DFT results

AuSiTe (C2/m); r²SCAN+rVV10; field gradient Vzz (Si): -4.53 ×10²¹ V/m²; field gradient's asymmetry (Si): 0.13; field gradient Vzz (Te): -28.0 ×10²¹ V/m²; field gradient's asymmetry (Te): 0.47